{"compound": "Mn-Ni-Au compound Mn2NiAu", "space_group": "P4/mmm, #123", "system": "(110) surface, 4.2 Å film", "method": "GGA-PBE", "surface energy per unit area [J/m2]": 1.30}
{"compound": "Co2ZrSi2 (cobalt zirconium silicide)", "space_group": "I4/mmm, #139", "method": "GGA-PBE", "average volume per atom [Å³/atom]": 13.7}